Calculated properties

Formula	Space group	Theory	Absorption coefficient at 589 nm from direct transitions [per μm]	Ideal solar cell efficiency for a 0.5 μm thick absorber with direct absorption only [%]
Cu3TaPo4	No. 215	r2SCAN+rVV10 shifted to the HSE06 gap	8.0	14.1
TiRuTe	F-43m	r2SCAN shifted to the HSE06 gap	1.6	17.5
Na2SiH6	No. 225	r2SCAN shifted to the HSE06 gap	0.00	0.5
spinel Sc2MnSe4	-	r2SCAN shifted to the HSE06 gap	0.41	13.7
Sr3BaTe4	No. 221	r2SCAN shifted to the HSE06 gap+SOC	0.00	9.2
MgNbOsGa	F-43m	r2SCAN shifted to the HSE06 gap	85	14.8
LiYPtSn	F-43m	r2SCAN shifted to the HSE06 gap	38	14.9
NiHoSb	No. 216	r2SCAN shifted to the HSE06 gap	46	4.2
Rb2Pb2O3	I213	r2SCAN shifted to the HSE06 gap	0.00	10.4
NpAcRb2O6	No. 225	r2SCAN shifted to the HSE06 gap+SOC	0.00	3.5
ZnHg3S4	No. 215	r2SCAN+rVV10 shifted to the HSE06 gap	8.7	31.2
Hg3MgTe4	No. 215	r2SCAN shifted to the HSE06 gap+SOC	15	15.1
Cs4TlCa3Br12	Im-3m	r2SCAN+rVV10 shifted to the HSE06 gap	0.023	3.3
Ag3InTiTe4	P-43m	r2SCAN+rVV10 shifted to the HSE06 gap	9.1	24.1
AmRa2SbO6	No. 166	r2SCAN shifted to the HSE06 gap	0.00	7.7
CsPdCl3	Pm-3m	r2SCAN+rVV10 shifted to the HSE06 gap	0.00	11.0
Cd2Fe2O7	Fd-3m	r2SCAN+U shifted to the HSE06 gap	23	28.0
NpPbRb2O6	No. 225	r2SCAN shifted to the HSE06 gap	0.00	4.7
CuAgRb2F6	No. 225	r2SCAN shifted to the HSE06 gap	81	21.9
BiCu3Cr4O12	Im-3	r2SCAN+U shifted to the HSE06 gap	39	26.0
PbAuSc	No. 216	r2SCAN shifted to the HSE06 gap+SOC	60	0.1
RhSbSe	No. 198	r2SCAN shifted to the HSE06 gap	46	22.9
Pb2Cs2O3	No. 199	r2SCAN shifted to the HSE06 gap+SOC	1.7	21.7
AgCu4Pa	No. 216	r2SCAN shifted to the HSE06 gap	63	16.4